{"formula": "CuGa3Bi2Se2", "sg": "P-4m2", "xc": "PBEsol+D3(BJ)", "volume [Å3/atom]": 25.6}
{"formula": "half-Heusler RhSnTa", "xc": "r2SCAN", "volume [Å3/atom]": 19.5}
{"formula": "Ag3Au3H4F2", "sg": "Cm", "xc": "r2SCAN", "volume [Å3/atom]": 13.8}
{"formula": "Mg3SSe2", "sg": "Immm", "xc": "PET-OMAD-S (machine-learned potential)", "volume [Å3/atom]": 19.3}
{"formula": "Ag3Au", "sg": "#187", "xc": "PBEsol", "volume [Å3/atom]": 16.8}
{"formula": "N6Sr", "sg": "#70", "case": "under 7.5 GPa", "xc": "r2SCAN", "volume [Å3/atom]": 13.0}
{"formula": "AlTi2Zn", "sg": "#139", "xc": "MACE-MPA-0 (machine-learned potential)", "volume [Å3/atom]": 15.8}
{"formula": "Al6As4GaN3", "sg": "#160", "xc": "PBEsol", "volume [Å3/atom]": 17.0}
{"formula": "LiSTeY", "sg": "#166", "xc": "PET-OMat-S (machine-learned potential)", "volume [Å3/atom]": 25.2}
{"formula": "Co2HfSi2", "sg": "#139", "case": "+3% (100) biaxial strain", "xc": "r2SCAN+SOC", "volume [Å3/atom]": 13.5}
{"formula": "CdMgSTe", "sg": "#156", "case": "-0.5% uniaxial deformation along [0001]", "xc": "r2SCAN", "volume [Å3/atom]": 29.1}
{"formula": "Cu2Se2SiTe2Zn", "sg": "#42", "case": "+1% uniaxial deformation along [001]", "xc": "PET-OMAD-S (machine-learned potential)", "volume [Å3/atom]": 23.4}